Computed values

SnS2 (space group I-42d) / LDA / heat of formation: -0.38 eV per atom; vs experiment: SnS2 (berndtite, P-3m1): formation enthalpy -153.6 kJ/mol, or -0.53049 eV/atom (298 K)
ordered In0.5Ga0.5P (space group Cm) / PBE / theoretical density: 4.344 g/cm^3 / average nearest-neighbor distance: 2.437 Å / unit-cell parameter a: 15.01 Å / lattice parameter b: 4.037 Å / c: 7.019 Å / conventional-cell β: 117.6 °
CoNiCuIn (space group F-43m), lattice parameters set to CoNiCuAl values / RPBE / mean Fermi velocity ⟨v_F⟩: 2.324 10⁵ m/s / maximum atom-resolved spin moment: 0.655 μB
CdMnTe2 (space group R3m) / PBEsol (remark: not the ground state) / net magnetization: 1.25 μ_B/atom
In3Cl2I (space group P-6m2) / PBE / average electron effective mass: 0.21 m0
Sc3GaAl4O12 (space group R3) / SevenNet-l3i5 (machine-learned potential) / stiffness matrix element C44: 94.70 GPa / Voigt-Reuss-Hill Poisson ratio ν_VRH: 0.283 / longitudinal sound velocity v_l (polycrystalline): 8.727 km/s / v_t (polycrystal): 4.798 km/s / θ_D from elastic constants: 741.5 K
Cs3ZnCl5 (space group I4/mcm), +1.5% [110] uniaxial strain / PBE (remark: doubtful) / directionally averaged hole effective mass (harmonic mean): 2.236 m0
alpha-beryllium chloride, (100) plane strained biaxially by -2% / LDA / average electron effective mass: 0.37 m0